First-principles data

When HgZn2Te3 in C2221, orthorhombic is calculated with Stillinger-Weber (force field) (remark: without LO-TO splitting), the ω_max(Γ) is 269 cm^-1.